First-principles data

Within DFT-r2SCAN, IrBiTe (space group P2₁3) (at 600 kelvin) is found to have a third-order force as a percentage of the second-order force for classical thermal displacements of 18, a percentage contribution of four-phonon processes to the scattering of heat-carrying phonons of 6 and a coherence contribution to lattice thermal conductivity in percent of 1.
La3YV4O16 (space group C222) (at 600 K) was studied in DFT-r2SCAN, where its third-order force as a percentage of the second-order force for classical thermal displacements equals 19, its percentage contribution of four-phonon processes to the scattering of heat-carrying phonons equals 16 and its coherence contribution to lattice thermal conductivity in percent equals 23.
CsAgTeS3 (space group P21/c) (at 300 K) was studied in r²SCAN+rVV10, where its third-order force as a percentage of the second-order force for classical thermal displacements equals 23, its percentage contribution of four-phonon processes to the scattering of heat-carrying phonons equals 13 and its coherence contribution to lattice thermal conductivity in percent equals 20.
Within DFT-r2SCAN, CuCaN (space group P4₂/mmc) (at 600 kelvin) is found to have a third-order force as a percentage of the second-order force for classical thermal displacements of 25, a percentage contribution of four-phonon processes to the scattering of heat-carrying phonons of 30 and a coherence contribution to lattice thermal conductivity in percent of 8.
RuSr₃O₆ (space group R3̄) (at 600 kelvin) was studied in DFT-r2SCAN, where its third-order force as a percentage of the second-order force for classical thermal displacements equals 23, its percentage contribution of four-phonon processes to the scattering of heat-carrying phonons equals 8 and its coherence contribution to lattice thermal conductivity in percent equals 19.
AlBa₃S₄Br (space group Pnma) (at 600 kelvin) was studied in r²SCAN+rVV10, where its third-order force as a percentage of the second-order force for classical thermal displacements equals 27, its percentage contribution of four-phonon processes to the scattering of heat-carrying phonons equals 15 and its coherence contribution to lattice thermal conductivity in percent equals 41.
Within r²SCAN+rVV10, BiSiTe₃ (space group P3̄1m) (at 300 kelvin) is found to have a third-order force as a percentage of the second-order force for classical thermal displacements of 19, a percentage contribution of four-phonon processes to the scattering of heat-carrying phonons of 8 and a coherence contribution to lattice thermal conductivity in percent of 3.
WRbCsS₄ (space group P2₁/m) (at 300 kelvin) was studied in r²SCAN+rVV10, where its third-order force as a percentage of the second-order force for classical thermal displacements equals 18, its percentage contribution of four-phonon processes to the scattering of heat-carrying phonons equals 17 and its coherence contribution to lattice thermal conductivity in percent equals 21.
Within r²SCAN+U, Ni₂SrTeO₆ (space group R3) (at 600 kelvin) is found to have a third-order force as a percentage of the second-order force for classical thermal displacements of 20, a percentage contribution of four-phonon processes to the scattering of heat-carrying phonons of 9 and a coherence contribution to lattice thermal conductivity in percent of 18.
Within DFT-r2SCAN, GaInMgS₄ (space group I4̄) (at 300 kelvin) is found to have a third-order force as a percentage of the second-order force for classical thermal displacements of 19, a percentage contribution of four-phonon processes to the scattering of heat-carrying phonons of 7 and a coherence contribution to lattice thermal conductivity in percent of 1.
Within r²SCAN+rVV10, In₂SrP₂ (space group P6₃/mmc) (at 600 kelvin) is found to have a third-order force as a percentage of the second-order force for classical thermal displacements of 26, a percentage contribution of four-phonon processes to the scattering of heat-carrying phonons of 12 and a coherence contribution to lattice thermal conductivity in percent of 3.
Within DFT-r2SCAN, Cu₂LuO₄ (space group C2/c) (at 600 kelvin) is found to have a third-order force as a percentage of the second-order force for classical thermal displacements of 22, a percentage contribution of four-phonon processes to the scattering of heat-carrying phonons of 6 and a coherence contribution to lattice thermal conductivity in percent of 7.
Within DFT-r2SCAN, AlLiAs₂O₇ (space group C2) (at 600 kelvin) is found to have a third-order force as a percentage of the second-order force for classical thermal displacements of 20, a percentage contribution of four-phonon processes to the scattering of heat-carrying phonons of 23 and a coherence contribution to lattice thermal conductivity in percent of 31.
NaRbO (space group P4/nmm) (at 300 kelvin) was studied in DFT-r2SCAN, where its third-order force as a percentage of the second-order force for classical thermal displacements equals 20, its percentage contribution of four-phonon processes to the scattering of heat-carrying phonons equals 22 and its coherence contribution to lattice thermal conductivity in percent equals 11.
Within r²SCAN+rVV10, In₂S₃ (space group Cmc2₁) (at 600 kelvin) is found to have a third-order force as a percentage of the second-order force for classical thermal displacements of 26, a percentage contribution of four-phonon processes to the scattering of heat-carrying phonons of 16 and a coherence contribution to lattice thermal conductivity in percent of 11.
Bi₈Se₉ (space group R3̄m) (at 300 kelvin) was studied in r²SCAN+rVV10, where its third-order force as a percentage of the second-order force for classical thermal displacements equals 20, its percentage contribution of four-phonon processes to the scattering of heat-carrying phonons equals 10 and its coherence contribution to lattice thermal conductivity in percent equals 16.